Computed values

At the DFT (r2SCAN) level, trigonal BaTiWO$_6$ in P312 shows an atomic volume of 14.8 Å³/atom.
At the HSEsol level, monoclinic CdGaSiN$_3$ in Cc shows an E$_f$ of -0.69 eV per atom.
At the r²SCAN+rVV10 level, tetragonal Cs$_2$Tl$_3$I$_7$ in P4/mmm shows an atomic volume of 42.9 Å³/atom.
At the DFT (LDA) level, orthorhombic La$_2$GaGe$_2$ in Cmcm shows a calculated density of 7.02 g cm⁻³ and a Fermi-level density of states of 0.67 per eV per atom.
According to DFT (r2SCAN), orthorhombic MnHF in Pmn2$_1$ has an E$_f$ of -1.40 eV per atom.
According to DFT (r2SCAN), rhombohedral Ti$_2$Co$_5$Be$_3$ in R-3m has a magnetic moment of 0.00 μ_B/atom.
At the DFT (r2SCAN) level, orthorhombic MnAuZn in Pnma shows a calculated density of 11.30 g cm⁻³, a cohesive energy per atom of 2.95 eV per atom and a Fermi-level density of states of 0.311 per eV per atom.
At the hybrid DFT (HSE06) level, trigonal Cs$_2$PbSnI$_6$ in P-3m1 shows a magnetic moment of 0.00 μ_B/atom.
At the r²SCAN+rVV10 level, La2MnVO6 in R-3 shows a ferromagnetic stabilization energy relative to the lowest competing magnetic order of 6.3 meV per magnetic atom.
According to DFT-PBE, Cu4S5 in P63/mmc has an atomic volume of 17.5 Å³/atom.
At the DFT-PBE level, cubic CaSeO$_3$ in P2$_1$3 shows a magnetic moment of 0.00 μ_B/atom.
At the r²SCAN+rVV10 level, monoclinic InSc2NaS4 in P2/m shows a calculated band gap of 0.20 eV.
According to DFT (r2SCAN), hexagonal Fe$_3$AuB$_2$ in P6/mmm has an E$_f$ of 0.09 eV per atom.
At the hybrid DFT (HSE06) level, orthorhombic Ag$_2$SrSnS$_4$ in I222 shows a calculated E$_g$^dir of 1.99 eV, a calculated density of 4.70 g cm⁻³ and an energy above the lowest-energy combination of other phases of 1 meV per atom.
According to DD-r²SCANH with spin-orbit coupling, 2H-LiTaS2 in P63/mmc has a DD-r2SCANH minimum direct gap minus fundamental gap of 0.84 eV.
According to DFT (r2SCAN), cubic GdPd$_7$ in Fm-3m (remark: the magnetic order is undecided) has a magnetic moment of 0.86 μ_B/atom.